DFT results

With r2SCAN + spin-orbit coupling, we obtain for n-type conduction in orthorhombic Ba2BiSbS5 in Cmc21, orthorhombic (remark: The undoped crystal's own electrons and holes change the coefficient by 10 μV/K or more up to 10¹⁹ per cm³ at 300 K, up to 10²⁰ at 600 K and up to 10²⁰ at 900 K, and the second set's often at heavier doping and lower temperature too. Those values, of which some even have their sign reversed, hang on the gap, and on giving electrons and holes the same relaxation time. r2SCAN can close a real gap. HSE06 gives these bands a gap of 0.22 eV) a (PF/τ)_max (300 K) of 2.8 ×10¹⁰ W/(m K² s), a (PF/τ)_max (600 K) of 8.2 ×10¹⁰ W/(m K² s) and a (PF/τ)_max (900 K) of 12 ×10¹⁰ W/(m K² s).
With r2SCAN + spin-orbit coupling, we obtain for electrons in ZnTe in P6422 (remark: The undoped crystal's own electrons and holes change the coefficient by 10 μV/K or more up to 10¹⁸ per cm³ at 900 K, and the second set's often at heavier doping and lower temperature too. Those values hang on the gap, and on giving electrons and holes the same relaxation time. r2SCAN usually makes a gap too narrow. HSE06 gives these bands a gap of 1.28 eV) a (PF/τ)_max (300 K) of 6.1 ×10¹⁰ W/(m K² s), a (PF/τ)_max (600 K) of 25 ×10¹⁰ W/(m K² s) and a (PF/τ)_max (900 K) of 51 ×10¹⁰ W/(m K² s).
With HSE06 + spin-orbit coupling, we obtain for holes in tetragonal MgSnO3 (magnesium metastannate) in I4/mcm, tetragonal a (PF/τ)_max (300 K) of 63 ×10¹⁰ W/(m K² s), a (PF/τ)_max (600 K) of 80 ×10¹⁰ W/(m K² s) and a (PF/τ)_max (900 K) of 78 ×10¹⁰ W/(m K² s).
Calculations on holes in triclinic SrSe2O5 (strontium diselenite) in P-1, triclinic with HSE06 + spin-orbit coupling (remark: The holes are so heavy that they may hop rather than move in bands, which the calculation assumes) yield a (PF/τ)_max (300 K) of 4.1 ×10¹⁰ W/(m K² s), a (PF/τ)_max (600 K) of 5.2 ×10¹⁰ W/(m K² s) and a (PF/τ)_max (900 K) of 5.5 ×10¹⁰ W/(m K² s).